Simulation summary

O dangling bond (backed by one Si) near the interface of SiO2 on Si(111), 4.2 Å into the amorphous SiO2 from interface 1
functional: HSE06
remark: one site in one model
net spin polarization N↑ − N↓ in charge state -1: 0.00 Bohr magnetons
nearest-neighbor distance of the O atom, to Si, charge state -1: 1.539 angstrom
atomic charge of O in the intrinsic atomic orbital basis, charge state -1: -1.04 e

O vacancy decorated with 2 H near the interface of amorphous SiO2 on amorphous InGaZnO4 (model no. 2), 5.7 Å into the amorphous SiO2 from interface 2
functional: HSE06
remark: one site in one model; the passivant doesn't stay bonded at the defect
net spin polarization N↑ − N↓ in charge state +4: 0.00 Bohr magnetons